Calculations on Fe5Co3Ni2 (space group P4/mmm) with PET-OMat-S (machine-learned potential) yield a lowest Γ-point phonon frequency excluding acoustic modes (imaginary reported as negative) of 77.18 cm^-1.
With DFT-PBE, we obtain for tetragonal Cr<sub>2</sub>LaKO<sub>6</sub> (space group P4/mmm, no. 123) (at 4 GPa) a lowest Γ-point phonon frequency excluding acoustic modes (imaginary reported as negative) of 118.6 cm^-1.
With rev-vdW-DF2, we obtain for hexagonal SnS (space group P6<sub>3</sub>mc, no. 186) (on the lattice of PbS) a lowest Γ-point phonon frequency excluding acoustic modes (imaginary reported as negative) of 32.74 cm^-1.
With SevenNet-0 (machine-learned potential), we obtain for monoclinic Al<sub>2</sub>Li<sub>3</sub>Sb<sub>2</sub> (space group C2/m, no. 12) (remark: doubtful: it relaxed to a cell whose proportions differ from the given one's by over 8%) a lowest Γ-point phonon frequency excluding acoustic modes (imaginary reported as negative) of -32.82 cm^-1.
With DFT-PBEsol, we obtain for trigonal InSc<sub>2</sub>N<sub>3</sub> (space group P-3m1, no. 164) a lowest Γ-point phonon frequency excluding acoustic modes (imaginary reported as negative) of 119.5 cm^-1.
With AM05, we obtain for CuF (space group P63mc) a lowest Γ-point phonon frequency excluding acoustic modes (imaginary reported as negative) of 30.82 cm^-1.
With DFT-r2SCAN, we obtain for orthorhombic PdSr<sub>2</sub>O<sub>3</sub> (space group Immm, no. 71) (+3.6% biaxial strain in the (001) plane) a lowest Γ-point phonon frequency excluding acoustic modes (imaginary reported as negative) of 43.51 cm^-1.
With WC, we obtain for a freestanding sheet of B<sub>2</sub>PN (+1.5% biaxial strain in its plane) a lowest Γ-point phonon frequency excluding acoustic modes (imaginary reported as negative) of 137.9 cm^-1.
Calculations on trigonal Al<sub>2</sub>GaAs<sub>3</sub> (space group P3m1, no. 156) with PET-MAD-S 1.6+D3(BJ) (machine-learned potential) yield a lowest Γ-point phonon frequency excluding acoustic modes (imaginary reported as negative) of 62.24 cm^-1.
Calculations on VGeO4 (space group Cmmm) with PET-OMat-S (machine-learned potential) yield a lowest Γ-point phonon frequency excluding acoustic modes (imaginary reported as negative) of 134.3 cm^-1.
Calculations on trigonal AlGa<sub>5</sub>N<sub>5</sub>P (space group P3m1, no. 156) with PET-OMAD-S (machine-learned potential) yield a lowest Γ-point phonon frequency excluding acoustic modes (imaginary reported as negative) of 61.63 cm^-1.
With PBEsol+D3(BJ)+SOC, we obtain for a sheet of ZnI2 a lowest Γ-point phonon frequency excluding acoustic modes (imaginary reported as negative) of 43.25 cm^-1.
Calculations on 2H delafossite AlCuO<sub>2</sub> with PET-OMat-S (machine-learned potential) yield a lowest Γ-point phonon frequency excluding acoustic modes (imaginary reported as negative) of 70.70 cm^-1.
Calculations on rhombohedral Zr<sub>2</sub>Ta<sub>3</sub>N<sub>5</sub> (space group R-3m, no. 166) with MACE-MPA-0 (machine-learned potential) yield a lowest Γ-point phonon frequency excluding acoustic modes (imaginary reported as negative) of 30.09 cm^-1.
Calculations on orthorhombic ordered Hf<sub>0.75</sub>Ti<sub>0.25</sub>O<sub>2</sub> (space group Cmmm, no. 65) with DFT-r2SCAN yield a lowest Γ-point phonon frequency excluding acoustic modes (imaginary reported as negative) of -273.2 cm^-1.
Calculations on tetragonal ordered HgTe<sub>0.5</sub>S<sub>0.5</sub> (space group P-4m2, no. 115) (on the lattice of Cd2TeS) with DFT-PBEsol yield a lowest Γ-point phonon frequency excluding acoustic modes (imaginary reported as negative) of 13.72 cm^-1.
Calculations on orthorhombic Sc<sub>2</sub>YN<sub>3</sub> (space group Immm, no. 71) (at 6 GPa) with DFT-PBE yield a lowest Γ-point phonon frequency excluding acoustic modes (imaginary reported as negative) of 170.6 cm^-1.
Calculations on trigonal ScYO<sub>3</sub> (space group P3m1, no. 156) (on the lattice of InScO3) with DFT-PBEsol yield a lowest Γ-point phonon frequency excluding acoustic modes (imaginary reported as negative) of 154.0 cm^-1 and a mean high-frequency relative permittivity of 4.800.
With PET-OMAD-S (machine-learned potential), we obtain for Cu2ZrBi2 (space group P-3m1) a lowest Γ-point phonon frequency excluding acoustic modes (imaginary reported as negative) of 57.57 cm^-1.
With MACE-MPA-0 (machine-learned potential), we obtain for a freestanding sheet of GaTe (+1.2% biaxial strain in its plane) a lowest Γ-point phonon frequency excluding acoustic modes (imaginary reported as negative) of 44.35 cm^-1.
Calculations on trigonal NbTaCN (space group P31m, no. 157) with PET-OMAD-S (machine-learned potential) yield a lowest Γ-point phonon frequency excluding acoustic modes (imaginary reported as negative) of 148.3 cm^-1.
Calculations on trigonal TeSe (space group P3<sub>2</sub>21, no. 154) with PET-OMat-S+D3(BJ) (machine-learned potential) yield a lowest Γ-point phonon frequency excluding acoustic modes (imaginary reported as negative) of 41.50 cm^-1.
Calculations on ZrS2 (space group P-3m1) with PBE+D3(BJ) yield a lowest Γ-point phonon frequency excluding acoustic modes (imaginary reported as negative) of 156.9 cm^-1.
Calculations on a freestanding sheet of WCu<sub>2</sub>S<sub>4</sub> (+4% biaxial strain in its plane) with DFT-r2SCAN (remark: doubtful) yield a lowest Γ-point phonon frequency excluding acoustic modes (imaginary reported as negative) of 107.2 cm^-1.